{"formula": "monoclinic zirconia", "sg": "No. 14", "case": "Zr-site As, total magnetic moment 1 μB for q = 0 and 0 μB for q = -1", "xc": "DD-r2SCAN", "remark": "one charge is never the lowest (negative U); such values missed their lab check", "reorganisation energy λ for q = 0, starting at the q = -1 equilibrium geometry [eV]": 1.03, "S_HR in charge state 0, from the geometry of charge state -1": 24, "ħω_eff, charge state q = 0, along the 0/-1 configuration coordinate [meV]": 36, "reorganisation energy λ for q = -1, starting at the q = 0 equilibrium geometry [eV]": 1.40, "S_HR in charge state -1, from the geometry of charge state 0": 34, "ħω_eff, charge state q = -1, along the 0/-1 configuration coordinate [meV]": 37}
{"formula": "α-cristobalite SiO2(101) surface with 4.9 single silanol groups/nm²", "case": "reaction O-GeF3* + H2O → O-GeF2(OH)* + HF (co-reactant's ligand exchange; following O-H* + GeF4 → O-GeF3* + HF; the grafted Ge is bonded to one O of the surface), 1.63 nm² supercell", "xc": "rev-vdW-DF2//r2SCAN+rVV10", "remark": "not checked against measurements", "reactant adsorption energy (negative if bound) [eV]": -0.73, "energy of the separated products relative to the separated reactants [eV]": -0.05, "reaction energy ΔE_r before product desorption, referenced to the separated reactants [eV]": -0.72, "desorption energy of the gaseous byproduct [eV]": 0.67}
{"formula": "beta-silicon nitride", "case": "Si-site Ge paired with Si-site P, charge 0, spin 1/2, about C1 symmetry, nucleus: Si with 4 N at 1.66 to 1.74 Å, 2.99 Å from the atom with the most spin", "xc": "r2SCAN on HSE06 geometries", "remark": "this charge is never the stable one; the isotropic part lacks core polarization", "²⁹Si a_iso [MHz]": -42.7, "A_dip(²⁹Si) (A∥ = A_iso + 2A_dip) [MHz]": -4.09}
{"formula": "Si–N bond cleavage in SiF3-NHBH2 (a cluster model of SiBN) by HF in aqueous solution", "case": "3 added explicit waters, c(etchant) = 1 mol/L, along the associative path", "xc": "PBE0-D3(BJ)/SMD//B3LYP-D4", "remark": "this method missed its lab check; in ωB97M-V/SMD it lies below a neighboring minimum, so is no barrier from that side", "ΔG(TS3, Si–N cleavage) vs. separated reactants at 25 °C [kJ mol⁻¹]": 25.9}
{"formula": "bare C54-TiSi2(001)", "case": "surface Ti atom (bonded to 8 Si, and to C of the adsorbate; 0.1 Å above the adsorbate-free surface's top heavy atom) beside intact adsorbed BMe3, coverage 0.64 per nm²", "xc": "r2SCAN ΔSCF on r2SCAN+rVV10 geometries", "remark": "its lab check passed, but had no case like this; the thin slab distorts; the surface is metastable, as it has a lower form; its calibration, in a metal, may not carry over; a bond of the surface opens", "Ti 2p3/2 binding energy (referenced to the Fermi level, calibrated to one measured line) [eV]": 454.14}
{"formula": "bare 4H-polytype SiC(11-20)", "case": "C atom (in C2H3O2; bonded to 3 H and C) of reacted acetic acid (split into C2H3O2 (on C and Si) and H (on C)), surface coverage 0.93 nm⁻²", "xc": "HSE06 ΔSCF on r2SCAN+rVV10 geometries", "remark": "other products may be lower", "BE(C 1s) relative to E_vac of the surface prior to adsorption (single-line experimental calibration) [eV]": 289.78, "carbon 1s core-electron binding energy shift (ΔCEBE) from the same level in the substrate [eV]": 1.88}
{"formula": "short-circuited Ru(0001)/Hf0.5Zr0.5O2(111)/Ru(0001) capacitor with a polar Pca2_1 film", "case": "6 cation planes thick, ordered alloy, hcp Ru strained to fit the film, abrupt single-domain model, polarization counted from cubic fluorite, with V in place of all the outermost cations and 1/2 O added for each outermost cation at its top interface, polarized toward the top interface", "xc": "RPBE on r2SCAN+rVV10 geometries", "remark": "the same calculation in HSE06 missed its lab check; sensitive to spin; the film became distorted at an interface", "electron barrier height for polarization directed away from the interface [eV]": 1.71, "E_C − E_F at the interface that the polarisation points towards [eV]": 2.43, "hole barrier height for polarization directed away from the interface [eV]": 2.41, "hole SBH at the interface on the head side of the polarization vector [eV]": 1.69}
{"formula": "bixbyite indium oxide", "case": "In-site Tc, charge +1, spin 3/2, on the In site with 6 O at a mean 2.18 Å, about S6 symmetry, nucleus: O with 4 In at 2.12 to 2.23 Å, 4.08 Å from the atom with the most spin, mean of 6 alike", "xc": "r2SCAN on HSE06 geometries", "remark": "in a test radical the isotropic part was over 25% off the all-electron value", "¹⁷O isotropic hyperfine coupling constant [MHz]": -2.44, "anisotropic part b of the ¹⁷O hyperfine interaction (A∥ = a_iso + 2b) [MHz]": -0.35}
{"formula": "gallium-doped tetragonal Hf0.5Zr0.5O2 (space group P42/nmc) with Ga on 12.5% of its cation sites and compensating vacancies on 3.12% of its O sites", "case": "ε_xx = ε_yy = +2% referred to the polar phase's (001) plane, this phase's own lowest-energy orientation, one SQS realization, Hf14Zr14Ga4O62", "xc": "HSE06 on r2SCAN+rVV10 geometries", "remark": "not checked against measurements; the polar phase is strongly distorted; the tetragonal cell is distorted, and is tetragonal only on average", "top of the occupied states relative to that of the polar orthorhombic Pca2_1 film, anion-aligned [eV]": -0.05, "E_CBM − E_CBM(polar Pca21 film), aligned at the anions [eV]": -0.03}
{"formula": "P-4m2 Si3Ge with 3.8×10²⁰ In atoms/cm³ occupying 3.12% of the Ge positions", "case": "periodically doped ordered alloy, neutral impurities, r2SCAN cell parameters from before doping, excluding SOC", "xc": "TASK on r2SCAN geometries", "remark": "the same calculation in HSE06 missed its lab check", "calculated doped-minus-undoped band gap difference using the host-like band edges [eV]": -0.108}
{"formula": "amorphous In-Ga-Zn oxide (In:Ga:Zn = 1:4:1)", "case": "Zn atom (with a share of the trapped electrons; neighbours O at 2.02, 2.04 and 2.04 Å; nearest metal In at 2.57 Å; 2.3 Å from the defect) at interstitial H (charge -1; as a hydroxyl; nearest metals Zn at 2.3 Å, Ga at 2.3 Å, In at 2.5 Å, Ga at 2.8 Å and Ga at 3.0 Å)", "xc": "r²SCAN", "remark": "not checked against measurements; a learned potential made the glass; metals trap two of the electrons, and in HSE06 such forms are almost never as stable as charge +1; without the cell's charged background, about 0.2 eV higher per unit of positive charge; with the core hole its sign may differ", "initial-state Zn 1s core-level binding energy shift relative to the Zn average in the defect-free film [eV]": 0.73, "defect-induced initial-state shift in the Zn 1s binding energy of the same atom [eV]": 0.55}
{"formula": "Ge at the Σ13 (510)[001] symmetric tilt grain boundary in bcc Mo", "case": "one solute atom per 0.76 nm²", "xc": "RPBE", "remark": "the same calculation in r2SCAN missed its lab check", "solute binding energy at the most stable site relative to a substitutional site in bulk Mo, negative if bound [eV]": -0.88}
{"formula": "interstitial N at the Σ11 (113)[1-10] symmetric tilt grain boundary in fluorite NiSi2", "case": "one solute atom per 0.72 nm²", "xc": "r²SCAN", "remark": "not checked against measurements; may depend strongly on the coverage; the cut leaves faces that lie above the crystal's plain ones", "change in Griffith work of interfacial separation per solute atom (Rice-Wang, negative if embrittling), solute at the energetically preferred site on either fracture surface [eV]": -0.54, "segregation-induced change in ideal work of fracture per unit area, solute at its most stable site on either fracture surface [J/m2]": -0.12}
{"formula": "HfO2", "sg": "Pca21", "case": "Zr on Hf's site next to a vacancy of O, charge -1, spin 1/2, on the O site with 4 Hf at a mean 2.18 Å, about C1 symmetry", "xc": "DD-PBE0 on HSE06 geometries", "remark": "the electron may be partly the host's own", "total net spin on hafnium atoms [electrons]": 0.35, "total net spin on oxygen atoms [electrons]": 0.28, "total net spin on zirconium atoms [electrons]": 0.38}
{"formula": "amorphous Ga-Zn-O with Ga:Zn = 5:1", "case": "Zn atom (bonded to 5 O; 3.09 Å from the defect) at interstitial H (charge +1; as a hydroxyl; nearest metals Ga at 2.5 Å, Ga at 2.5 Å, Ga at 2.8 Å, Zn at 3.1 Å and Zn at 3.3 Å)", "xc": "HSE06 on r2SCAN geometries", "remark": "such values missed their lab check; a learned potential made the glass", "⁶⁷Zn quadrupole coupling C_Q (eQV_zz/h) [MHz]": 31.2}
{"formula": "Ti(OiPr)4 adsorbed on bare wurtzite ZnO(10-10)", "case": "0.54 intact molecules per nm²", "xc": "r2SCAN+rVV10", "net QTAIM charge of the adsorbate [e]": 0.01, "adsorption-induced vacuum level shift [eV]": -0.71}
{"formula": "gas-phase formation of MoH2(O)2 and SiH3I from MoH(O)2I and SiH4 via ligand exchange", "xc": "ωB97X-D3(BJ)", "length of the first reactant's molybdenum–iodine bond undergoing reaction [Å]": 2.57, "Mayer bond order of the reacting Mo-I bond in the first reactant": 1.12, "Mo Hirshfeld charge (first reactant) [e]": 0.79, "length of the silicon–hydrogen bond that reacts in the second reactant [Å]": 1.48, "Si-H Mayer BO (reacting bond, reactant 2)": 0.96, "Hirshfeld atomic charge q(Si) in the second reactant [e]": 0.29}
{"formula": "a free-standing (100) film of 6 cation layers cut from polar orthorhombic (Pca21) HfO2", "case": "polar axis c, 1×2 cell, bare, doped with 1 Ta for Hf and 1 N for O per 51 Å² cell, dopants in the middle layers", "xc": "one-shot HSE06 on r2SCAN+rVV10 orbitals and geometries", "remark": "not checked against measurements; the doped film is only metastable; the k-mesh can miss a band edge", "IP (surface with the higher vacuum level) [eV]": 8.40, "ionization energy of the surface with the lower vacuum level [eV]": 8.36, "electron affinity (E_vac − E_C), higher-E_vac face [eV]": 3.24, "electron affinity E_ea of the termination with the lower vacuum energy [eV]": 3.21, "calculated VBM–CBM gap (counting any surface states) [eV]": 5.16}
{"formula": "antiferrodistortive strontium titanate", "case": "Ti-site Pt, total magnetic moment 1 μB for q = +1 and 0 μB for q = 0", "xc": "r²SCAN", "remark": "depends on the cell's size; may include a distortion of the host itself", "mass-weighted lattice relaxation ΔQ between the +1 and 0 charge states [amu^½ Å]": 1.43, "maximum displacement of any atom between the q = +1 and q = 0 geometries [Å]": 0.06}
{"formula": "saddle point for the gas-phase BBr3 + CH3C(O)OH → BBr2OC(CH3)(O) + HBr protonolysis reaction", "case": "reaction path with 2S+1 = 1", "xc": "ωB97X-D3(BJ)", "r_H–Br (forming bond) [Å]": 1.54, "Mayer bond order (MBO) of the H–Br bond being formed": 0.73}
{"formula": "polar orthorhombic Pca21 phase of ZrO2 codoped with nitrogen on 1.56% and chlorine on 1.56% of the anion sites", "case": "σ = 0, Zr32O62NCl supercell", "xc": "HSE", "remark": "not checked against measurements", "lattice parameter a [Å]": 5.286, "lattice constant b [Å]": 5.076, "unit-cell edge c [Å]": 5.100}
{"formula": "reaction Si3H8* → SiH3SiH2SiH2* + H* on Si-terminated CoSi2(111) precovered with 3.6 CO per nm²", "case": "surface cell area 1.12 nm²", "xc": "optB88-vdW//rev-vdW-DF2", "remark": "the same calculation in rev-vdW-DF2 missed its lab check on clean surfaces' barriers; the clean surface's value is doubtful; it binds differently on the clean surface", "change in transition-state energy from the clean surface, with both energies relative to the gas [eV]": 0.31}
{"formula": "O vacancy holding one H in amorphous In-Si oxide (In:Si = 14:1)", "case": "E_F at the CBM, chemical potentials referenced to ½O2 and ½H2", "xc": "HSE", "remark": "a learned potential made the glass; not checked against measurements; some of its traps are shallow in r2SCAN, and may ionise in a larger cell; at some sites another trap is over 1 eV lower", "standard deviation of the formation energy over sites, charge state -1 [eV]": 1.07}
{"formula": "trigonal yttrium oxyfluoride", "case": "interstitial Cr", "xc": "r2SCAN with HSE06 band edges", "remark": "a lower state may be missing; less sure for a partly filled d or f shell; a charge may not be stable; an unsure finite-size correction; the carriers may be the host's own; the host's gap may be too narrow", "(5+/4+) charge transition level above the VBM [eV]": 0.08, "(5+/4+) charge transition level below the CBM [eV]": 6.56}
{"formula": "wet-etch step in which aqueous HF2⁻ breaks the Zr-O bond of the ZrO2 cluster model Zr(OH)3-OZr(OH)3", "case": "explicit solvation by 6 further H2O, 1 mol dm⁻³ etchant, mechanism in which the metal first coordinates the new ligand", "xc": "r2SCAN-D4/SMD//B3LYP-D4", "remark": "this method missed its lab check; includes the metal's uptake of water; the metal may hold too few waters; forms with a further bridge, which can be much lower, were left out", "product-complex free energy at 25 °C, referenced to the free reactants [kJ mol⁻¹]": -127.9}
{"formula": "Si2N2O", "sg": "Cmc21", "case": "Ni on Si's site, net spin 4 μB at charge 0 and 3 μB at charge -1", "xc": "r²SCAN", "remark": "the spin is unsure; such values missed their lab check", "reorganisation energy λ for q = 0, starting at the q = -1 equilibrium geometry [eV]": 0.53, "S_HR in charge state 0, from the geometry of charge state -1": 6.8, "ħω_eff, charge state q = 0, along the 0/-1 configuration coordinate [meV]": 58, "reorganisation energy λ for q = -1, starting at the q = 0 equilibrium geometry [eV]": 0.59, "S_HR in charge state -1, from the geometry of charge state 0": 7.3, "ħω_eff, charge state q = -1, along the 0/-1 configuration coordinate [meV]": 63}
{"formula": "wurtzite-structure Zn0.67Mg0.33O with 4.17% cation-site occupancy by gallium and 2.08% charge-compensating metal-site vacancies", "case": "zero external stress, random alloy modelled by one Zn29Mg16Ga2O48 SQS", "xc": "DFT-LDA", "remark": "not checked against measurements", "static k value perpendicular to the c-axis at fixed strain": 7.63, "ε_zz (static, z ∥ c) at constant strain": 8.86}
{"formula": "Al(CH3CH(CH2)CH3)2I* ⟶ Al(CH3CH(CH2)CH3)2* + I* over Al-terminated D023-ZrAl3(110)", "xc": "harmonic transition-state theory on r2SCAN+rVV10//rev-vdW-DF2", "remark": "the same calculation in rev-vdW-DF2 missed its lab check on barriers", "log10 of the forward rate coefficient in s⁻¹ at 200 °C": 6.9, "log10 of the forward rate coefficient in s⁻¹ at 300 °C": 8.1, "log10 of the forward rate coefficient in s⁻¹ at 400 °C": 8.9, "log10 of the reverse rate constant in s⁻¹ at 300 °C, per site at unit coverages": 4.5, "log10 of the reaction probability per gas-surface collision at 300 °C": 0.0}
{"formula": "one oxygen atom adsorbed on the bare (001) face of β-phase Mo2N", "xc": "transition-state theory on RPBE with rev-vdW-DF2's prefactor", "remark": "the same calculation in r2SCAN+rVV10 missed its lab check on barriers", "hop frequency per pathway in the second easiest direction at 25 °C [s⁻¹]": 1.4e+06, "hop frequency per pathway in the second easiest direction at 100 °C [s⁻¹]": 3.3e+07, "hop frequency per pathway in the second easiest direction at 250 °C [s⁻¹]": 1.2e+09, "hop frequency per pathway in the second easiest direction at 400 °C [s⁻¹]": 8.7e+09}
{"formula": "hafnon (hafnium silicate)", "case": "O-site N paired with O-site N, charge +1, spin 1/2, about C1 symmetry, nucleus: Si with 3 O at 1.62 Å and 1 N at 1.76 Å, 2.56 Å from the atom with the most spin", "xc": "PBEsol on HSE06 geometries", "remark": "a lower, rearranged state exists; the isotropic part lacks core polarization", "²⁹Si a_iso [MHz]": -57.6, "A_dip(²⁹Si) (A∥ = A_iso + 2A_dip) [MHz]": -6.18}
{"formula": "copper", "sg": "No. 225", "case": "ordered alloy with Y substituting for 1 of 16 Cu atoms, neutral Im-3m Cu15Y cell, [110] uniaxial tensile loading, all other stresses relaxed to zero", "xc": "GGA-PBEsol", "true stress at 1% elongation [GPa]": 1.06, "true stress at 2.5% elongation [GPa]": 2.19, "true stress at 3.8% elongation [GPa]": 2.75, "true stress at 4.4% elongation [GPa]": 2.95, "true stress at 5% elongation [GPa]": 3.09, "true stress at 6.1% elongation [GPa]": 3.14}
{"formula": "amorphous mixed oxide of indium, gallium and zinc in the atomic proportions 4:1:1", "case": "O atom (bonded to 1 In, 1 Ga and 1 Zn; 3.17 Å from the defect) at an O vacancy holding one H (charge +1; as H on metal; the missing O was bonded to 2 In, 1 Ga and 1 Zn; nearest metals Ga at 1.6 Å, Zn at 2.1 Å, In at 2.4 Å, In at 2.5 Å and Ga at 3.2 Å)", "xc": "LAK on r2SCAN geometries", "remark": "such values missed their lab check; a learned potential made the glass", "¹⁷O quadrupole coupling constant (C_Q) [MHz]": 4.88}